First-principles data

TaMo2N3 (space group P-3m1, trigonal) / PBEsol / ΔHf -0.80 eV atom⁻¹
In2GaNAs2 (space group P3m1, trigonal) / PBE / ΔHf 0.06 eV atom⁻¹
BaPtBi (space group P213) / PBE (remark: doubtful: it includes the strain energy of another functional's geometry) / ΔHf -0.68 eV atom⁻¹
SnTi2O6 (space group C222, orthorhombic) / PBE / ΔHf -2.46 eV atom⁻¹